Computed values

MACE-MPA-0 (machine-learned potential) run on monoclinic BaSnCuSe₃ [P2₁/m, monoclinic], ε_biax = +1% in the (010) plane finished: strain energy Es = 0.943 meV atom⁻¹, mean in-plane stress (negative in compression) = 0.510 GPa
HISS+SOC run on monoclinic Ti₂Pd₃Au₄ [C2/m, monoclinic] finished: computed band gap = 0.0 eV
DFT (r2SCAN) run on tetragonal Y₂FeO₄ [I4/mmm, tetragonal] (remark: doubtful) finished: formation energy = -2.9 eV/atom
WC run on orthorhombic Mg₃MnO₄ [Pmmm, orthorhombic] finished: highest spin moment of any atom = 4.224 μB